Calculated properties

| compound | space group | functional | remark | bulk modulus B0 [GPa] | measured |
|---|---|---|---|---|---|
| Cu₃KSe₂ | #164 | PET-OMAD-S (machine-learned potential) | - | 16 | - |
| BeBr₃IZn | #1 | SevenNet-l3i5+D3(BJ) (machine-learned potential) | - | 11 | - |
| Al₂C₃InNb₆ | #8 | PET-MAD-S 1.6 (machine-learned potential) | - | 169 | - |
| Li₂PSbSr₂ | #187 | PBEsol | - | 41 | - |
| In3GaN4 | P-43m | PBEsol | - | 145 | - |
| FeRuSc₂ | #123 | PET-OMat-S (machine-learned potential) | - | 64 | - |
| CaGeRu₃Sn | #187 | HSE06 | doubtful | 135 | - |
| GeSSc₂ | #166 | PBEsol | - | 90 | - |
| Al₄FePd₃ | #123 | HSE06 | - | 174 | - |
| GeO₈SiSn₂ | #12 | PBEsol | - | 225 | - |
| Mg₅S₂Te₄Zn | #156 | PET-OMAD-S (machine-learned potential) | - | 42 | - |
| AuBaIn₃ | #107 | optPBE-vdW | - | 42 | - |
| InOSc₃ | #221 | r2SCAN | - | 106 | - |
| SrAlLaIn | P4mm | PET-MAD-S 1.6 (machine-learned potential) | - | 39 | - |
| TiPdPb | F-43m | r2SCAN | - | 119 | - |
| zinc-blende GaN | F-43m | PBEsol | - | 188 | GaN (wurtzite, P63mc): bulk modulus 210 GPa (Brillouin scattering) |
| AsS₂Sb₃Se₄ | #8 | PET-OMat-S+D3(BJ) (machine-learned potential) | - | 35 | - |
| CoFeSi₂Sr | #119 | PET-OMat-S (machine-learned potential) | - | 73 | - |
| Ba₂CuLiO₄ | #123 | SevenNet-l3i5 (machine-learned potential) | - | 74 | - |
| Ac₃H₃LiNa₂Sb₃ | #155 | r2SCAN | - | 51 | - |
| Ga₃Pt₂Y | #191 | PBEsol | - | 142 | - |
| Se₂SnTe₂Zr | #156 | rVV10 | - | 31 | - |
| BiGeTe₂ | #166 | PBEsol | - | 55 | - |
| Al₂CuNi | #160 | PBEsol | - | 126 | - |